Simulation summary

r2SCAN+D3(BJ)-ATM gives an atomically thin sheet of SnCuO₂ in P4mm (4 layers) (remark: doubtful) a workfunction of 5.44 eV.
LDA gives ordered Al₀.₂₅Ga₀.₇₅As(010) surface in Cm (4.0 Å film) a nearest-neighbor distance averaged over all atoms of 2.382 Å, a geometric slab thickness excluding atomic radii of 2.477 Å and a minimum nearest-neighbour distance of 2.377 Å.